compound  case  theory  remark  isotropic hyperfine parameter a for ¹¹B [MHz]  dipolar hyperfine coupling T of ¹¹B (A∥ = a_iso + 2T) [MHz]
h-boron nitride  complex formed by substitutional C on the B site and a N vacancy, at the measured lattice, charge +1, spin 1/2, about C2v symmetry, nucleus: B with 3 N at 1.44 to 1.50 Å, 2.45 Å from the atom with the most spin, mean of 2 alike  HSE06  in a test radical the isotropic part was over 25% off the all-electron value  6.66  1.75